First-principles data

At the PBE+D3(BJ) level, ordered Sn<sub>0.5</sub>Ge<sub>0.5</sub>Se<sub>2</sub> in C2/m shows a mean interlayer spacing ⟨d⟩ of 5.944 angstrom.
At the PBE+D3(BJ) level, ordered Sb<sub>2</sub>S<sub>1.5</sub>Te<sub>1.5</sub> in Cm shows a mean interlayer spacing ⟨d⟩ of 9.720 angstrom.